Computed values

compound; space group; method; remark; result
Ni2Rh4Pt3; No. 12; DFT-HSE06; -; calculated energy gap 0.0 eV
LaY2HfN4; No. 10; DFT-r2SCAN; -; "optical reflectivity R at 450 nm 21 %; optical reflectivity R at 550 nm 17 %; optical reflectivity R at 633 nm 9 %; optical reflectivity R at 650 nm 7 %"
YFeNiP2; No. 119; DFT-r2SCAN; -; "400–700 nm absorption cross section per volume of a sphere in water in the small-particle limit 17 μm²/μm³; 700–1350 nm absorption cross section per volume of a sphere in water in the small-particle limit 5.8 μm²/μm³"
Ca3Ni2Ge4; No. 12; DFT-r2SCAN; -; calculated energy gap 0.0 eV
Y8CoGa2; No. 12; DFT-r2SCAN; -; average Co spin magnetic moment within the atomic sphere 1.49 μ_B
K4Mg3Cl10; I4/mmm; r²SCAN+rVV10; -; "energy above the convex hull 18 meV per atom; crystal binding energy relative to isolated atoms 3.58 eV/atom; calculated density 2.28 g/cm3"
Rb3Ca2CdF9; No. 164; r²SCAN shifted to the HSE06 gap; -; "long-wavelength refractive index 1.45; ε∞ 2.11; n(589 nm) 1.46; optical birefringence (λ → ∞) 0.000; birefringence at 589 nm 0.000; Abbe's number 94"
Lu5Ge3; No. 193; DFT-r2SCAN; -; "electron occupation of the 5d subshell per lutetium atom 2.1; barycentre of the filled part of the Lu 5d band referenced to the Fermi energy -2.38 eV; electron occupation of the 4f subshell per lutetium atom 14; barycentre of the filled part of the Lu 4f band referenced to the Fermi energy -5.11 eV; electron occupation of the 4s subshell per germanium atom 1.3; barycentre of the filled part of the Ge 4s band referenced to the Fermi energy -8.79 eV"
HfTi4Os; C2/m; DFT-r2SCAN; -; heat of formation -0.3 eV/atom
Ti2Ir5Pt; No. 55; DFT-r2SCAN; -; "Ti–Ir nearest-neighbor distance 2.68 Å; shortest Ir–Ir distance 2.71 Å; Ir–Pt nearest-neighbor distance 2.73 Å"
Ta2Fe3Rh; No. 194; DFT-r2SCAN; -; "N(EF) including spin-orbit coupling 0.90 per eV per atom; binding energy per atom relative to free atoms (SOC included) 5.84 eV/atom"
Sm2Fe2O3Se2; No. 139; r²SCAN shifted to the HSE06 gap; 4f levels left out; "direct optical absorption onset E_onset at 1 μm⁻¹ 3.24 eV; calculated absorption onset relative to the band gap 0.40 eV; direct optical absorption onset E_onset at 10 μm⁻¹ 3.29 eV; 589 nm absorption coefficient due to k-conserving transitions 0.00 per μm; ideal solar cell efficiency for a 0.5 μm thick absorber with direct absorption only 2.4 %"
C16H14Cu2I2N4S2; No. 14; r²SCAN+rVV10 shifted to the HSE06 gap; -; "refractive index for 589 nm light polarised at an angle of 37° to the a-axis 1.97; n (E ∥ b, λ = 589 nm) 2.10; RI at 589 nm (33° from the c axis) 2.17"
Fe6CoRh; Cmmm; DFT-r2SCAN; -; "Bader volume averaged over Fe sites 11.3 Å3; Bader volume averaged over Co sites 12.1 Å3; Bader volume averaged over Rh sites 16.4 Å3"
BaAu2GeSe3S; No. 1; r²SCAN+rVV10; -; "m*h (3° off [1−1−1]) 0.29 m0; m*h (7° off [01−1]) 0.48 m0; hole band mass in a direction inclined at 8° to [100] 1.7 m0"
BaMg2Ag2; No. 139; DFT-r2SCAN; -; "hyperbolic window width 0.00 eV; interband ε2 averaged over 800–2500 nm 37"
Ti4CNS2; P-3m1; DFT-r2SCAN; -; K0 190 GPa
CeFeBr6; No. 162; DFT-HSE06; -; calculated energy gap 2.0 eV
C10H14B2Cl4N2O4Pt; No. 2; r²SCAN+rVV10; -; "C24 -2.5 GPa; C25 -6.3 GPa; C26 2.8 GPa; C34 -9.9 GPa; C35 -8.2 GPa; C36 7.1 GPa"
Mg6ZnCrO8; No. 123; DFT-HSE06; -; largest sphere-integrated Cr moment magnitude 3.20 μ_B
C12H8Ca2O6; No. 14; r²SCAN+rVV10; -; "B/G ratio 2.32; longitudinal speed of sound 5.49 km s⁻¹; transverse acoustic velocity 2.87 km s⁻¹; average speed of sound 3.22 km s⁻¹; θ_Debye 446 K; minimum phonon thermal conductivity 1.4 W/m·K"
KMnPO4; P-1; r²SCAN+U; -; "C11 73.5 GPa; C12 26.3 GPa; C13 15.7 GPa; C22 66.9 GPa; C23 26.1 GPa; C33 40.4 GPa"
LaRh2Pt; No. 166; DFT-r2SCAN; -; K0 165 GPa
Ca3Y9Al18CrSiO48; P1; r²SCAN+U; -; "energy above the convex hull 21 meV per atom; calculated density 4.32 g/cm3"
Y2Zn2Sn; No. 127; DFT-r2SCAN; -; "interband part of Im ε(ω) at a photon energy of 0.5 eV 26; interband part of Im ε(ω) at a photon energy of 0.75 eV 22; interband part of Im ε(ω) at a photon energy of 1 eV 34; interband part of Im ε(ω) at a photon energy of 1.25 eV 36; interband part of Im ε(ω) at a photon energy of 1.5 eV 24; interband part of Im ε(ω) at a photon energy of 2 eV 23"
CaSnIrO6; P-31c; DFT-r2SCAN; -; V/N 13 Å^3/atom
La2Rh3SnGe4; No. 115; DFT-r2SCAN; -; heat of formation -0.8 eV/atom
Ca9Y3Co4O24; No. 1; DFT-HSE06; -; calculated energy gap 1.5 eV
V2NiRh; No. 139; DFT-r2SCAN; -; "free-carrier plasma energy without interband screening 6.07 eV; lowest bare plasma energy over all polarisations 6.01 eV; lowest plasmon energy 12.00 eV; −Re(ε)/Im(ε) at a wavelength of 633 nm 0.18; solar absorptance of an opaque sample 33 %; daylight transmittance of a 10 nm film 12 %"
Ca2SiSe4; Pnma; r²SCAN+rVV10; -; "electron occupation of the 3p subshell per silicon atom 2.3; electron occupation of the 4p subshell per selenium atom 5.0; DOS-weighted average of E − E_VBM over occupied Se 4p states -1.59 eV"
MnP-type FeAs; No. 62; DFT-r2SCAN; -; "interband part of Im ε(ω) at a photon energy of 0.5 eV 17; interband part of Im ε(ω) at a photon energy of 0.75 eV 38; interband part of Im ε(ω) at a photon energy of 1 eV 36; interband part of Im ε(ω) at a photon energy of 1.25 eV 34; interband part of Im ε(ω) at a photon energy of 1.5 eV 26; interband part of Im ε(ω) at a photon energy of 2 eV 27"
Sr2RhHfO6; No. 12; DFT-r2SCAN; -; heat of formation -2.8 eV/atom